First-principles data

Compound	Functional	Nearest-neighbour C_ads–Ir_surf distance [Å]	Nearest-neighbour O_ads–Ir_surf distance [Å]	r_max(C–C), adsorbate-internal bonds [Å]	Internal C-O bond length of the adsorbate [Å]
CH3CH2C(O)CHCCHC adsorbate on Ir(211)	rev-vdW-DF2	2.00	2.11	1.52	1.26